Simulation summary

[one-shot HSE06 on r²SCAN+rVV10 orbitals and geometries] free-standing (111) slab of monoclinic (P21/c) Hf0.5Zr0.5O2 with 5 cation layers, Hf and Zr in alternate planes, with 3 H2O taken up on each face per 49 Å² cell (remark: not checked against measurements; sensitive to the arrangement of H; the k-mesh can miss a band edge): ionisation energy on the higher-vacuum-level side = 7.48 eV, ionization potential (IP) at the face with the lower vacuum level = 7.44 eV, electron affinity of the surface with the higher vacuum level = 1.88 eV, χ (surface with lower E_vac) = 1.84 eV, computed electronic band gap (counting any surface states) = 5.60 eV
[one-shot HSE06 on r²SCAN+rVV10 orbitals and geometries] slab model of the orthorhombic Pca21 HfO2 (001) surface (free-standing, 6 cation layers), polar axis c, with 2 NH3 taken up on each face per 26 Å² cell, faces named by its polarization as cut (remark: not checked against measurements; the film left that phase as it relaxed, and what it became depends on the search; sensitive to the arrangement of H; the k-mesh can miss a band edge): ionisation potential at the positive polar surface = 5.08 eV, ionization energy (IE) at the face with negative polarization charge = 5.07 eV
[r²SCAN+rVV10] free-standing (-101) slab of monoclinic (P21/c) ZrO2 with 8 cation layers, with 4 H2O taken up on each face per 35 Å² cell (remark: the same calculation in HSE06 missed its lab check; some molecules are loosely bound and turn easily; sensitive to the arrangement of H; the k-mesh can miss a band edge): bulk-referenced ionization potential (average of the two surfaces) = 6.25 eV